Within DFT-PBEsol, Sc5In3 [No. 65] is found to have a bulk modulus K of 70 GPa.